Simulation summary

crystal  symmetry  system  theory  remark  result
HfZrGe2O8  I-4m2  -  r2SCAN+D3(BJ)  doubtful: it includes the strain energy of another functional's geometry  ΔH<sub>f</sub> -2.83 eV/atom
Sc2ZnAl3  R-3m  -  r2SCAN-L  -  ΔH<sub>f</sub> -0.50 eV/atom
KCo2As2  I4/mmm  -  PET-OMat-S (machine-learned potential)  -  volume 19.7 A^3/atom
TiNbMoCo  F-43m  -  hybrid DFT (HSE06)  -  ΔH<sub>f</sub> -0.19 eV/atom
SrTiSi<sub>2</sub>O<sub>7</sub>  Cmcm  +1.5% axial strain in the [001] direction  DFT (LDA)  -  calculated minimum direct energy gap 3.879 eV
LaRhPoO<sub>6</sub>  P312  -  DFT (PBEsol)  doubtful  static relative permittivity 22.9
Cd<sub>4</sub>SnTe<sub>5</sub>  I4/mmm  -  DFT (r2SCAN)  -  DOS near E<sub>F</sub> (about ±0.2 eV) 0.228 states/eV per atom
Ba₂CdWO₆  I4/m  -  MS-PBEl  -  ΔH<sub>f</sub> -2.31 eV/atom
CsLiCdO2  C2/m  -  r2SCAN+D3(BJ)-ATM  -  effective mass of electrons 0.35 mₑ
AgGaGeSe4  I-4  +2.4% uniaxial strain along [100], other dimensions held  DFT (r2SCAN)  without LO-TO splitting  highest Γ-point phonon frequency 268 cm⁻¹
PbCd2ZnSe4  Pm  +2.4% biaxial strain in the (001) plane  DFT (PBEsol)  -  E<sub>strained</sub> − E<sub>unstrained</sub> 4.731 meV/atom; average in-plane stress (tensile positive) 1.068 GPa
Ba4HfSnO8  Cmmm  -  DFT (LDA)  -  effective mass of electrons 0.51 mₑ